We ran r2SCAN shifted to the HSE06 gap on Sr2Np2O7 [P21/m] and found that its refractive index for 589 nm light polarised parallel to the b-axis is 2.01, its n (λ = 589 nm, E at 7° to c) is 2.07 and its index of refraction at 589 nm approximately perpendicular to the bc-plane is 2.11.
When CaMgB2O5 [P21/c] is calculated with DFT-r2SCAN, the minimum B–O interatomic distance is 1.35 Å, the minimum Mg–O interatomic distance is 2.06 Å and the minimum Ca–O interatomic distance is 2.34 Å.